Calculated properties

crystal & case & functional & remark & result \\
\hline
a-InZnO (In:Zn = 1:3) & Zn atom (neighbours O at 1.94, 1.97, 1.99 and 2.09 Å; nearest metal Zn at 2.94 Å; 2.28 Å from the defect) at interstitial H (charge +1; as a hydroxyl; nearest metals Zn at 2.3 Å, Zn at 2.3 Å, Zn at 2.5 Å, Zn at 2.5 Å and In at 2.6 Å) & HSE06 on r²SCAN geometries & such values missed their lab check; a learned potential made the glass & ⁶⁷Zn C_Q 20.3 MHz; asymmetry η$_{Q}$ of the quadrupole coupling tensor 0.67 \\
a-InGaZnO$_{4}$ cooled at a rate of 3 × 10¹² K/s & Zn atom (bonded to 4 O at 1.89 to 2.15 Å), defect-free quenched configuration #2 & LAK on r²SCAN geometries & such values missed their lab check; a learned potential made the glass & ⁶⁷Zn C_Q -31.9 MHz \\
amorphous In-Ga-Zn oxide (In:Ga:Zn = 2:1:3) & Zn atom (bonded to 5 O; to 4 O without the defect; 2.40 Å from the defect) at interstitial H (charge -1; as a hydroxyl; nearest metals Zn at 2.3 Å, Zn at 2.4 Å, Zn at 2.5 Å, In at 2.5 Å and Zn at 2.7 Å) & HSE06 on r²SCAN geometries & such values missed their lab check; a learned potential made the glass; it may ionize in a larger cell; metals trap two of the electrons, and in HSE06 such forms are almost never as stable as charge +1; includes a lasting rearrangement of the glass; the sign means little, as η is near 1 & ⁶⁷Zn C_Q -17.1 MHz \\
a-In–Ga–Zn–O with cation ratio In:Ga:Zn = 4:1:1 & Zn atom (bonded to 4 O at 1.96 to 2.10 Å), defect-free quenched configuration #2 & HSE06 on r²SCAN geometries & such values missed their lab check; a learned potential made the glass & ⁶⁷Zn C_Q 46.8 MHz \\